Calculated properties

1. rhombohedral Ti2PSe2 (R-3m, #166): r2SCAN+rVV10 formation energy -1.30 eV/atom
2. rhombohedral MgAl2Te2S2 (R-3m, #166): hybrid DFT (HSE06) computed band gap 3.06 eV
3. tetragonal CuMg2GaS4 (I-42m, #121): the RPA on the volume (on r2SCAN's orbitals) RPA atomic volume 20.66 Å^3/atom
4. triclinic PtSi3P2 (P1, #1): hybrid DFT (HSE06) computed lowest direct bandgap 1.70 eV, computed band gap in the presence of spin-orbit coupling 1.00 eV